Crystal; Space group; Functional; Result
Mg4In4Sn5; I4/m; r2SCAN; "electrons per atom (filled shells, Sn 5p) 2.8; band centre from the Fermi level (filled shells, Sn 5p) -3.11 eV"
Sc2ZnGa2; No. 127; r2SCAN; "width of hyperbolic range 0.00 eV; mean interband ε2 from 800 to 2500 nm 30"